diffusion Monte Carlo on cohesion (with LDA's fixed nodes) predicts that Ba$_2$OTe in P4/nmm has an atomisation energy per atom calculated with diffusion QMC of 4.69 eV atom⁻¹.
diffusion Monte Carlo on cohesion (with LDA's fixed nodes) gives cesium monoantimonide in P2$_1$2$_1$2$_1$ an atomisation energy per atom calculated with diffusion QMC of 2.27 eV atom⁻¹.
diffusion Monte Carlo on cohesion (with LDA's fixed nodes) gives calcium magnesium silicide in F$\bar{4}$3m an atomisation energy per atom calculated with diffusion QMC of 3.02 eV atom⁻¹.
diffusion Monte Carlo on cohesion (with LDA's fixed nodes) gives tetraboron carbide in Cm an atomisation energy per atom calculated with diffusion QMC of 6.51 eV atom⁻¹. When B4C (R-3m) is measured, the cohesive energy is 3020 kJ/mol.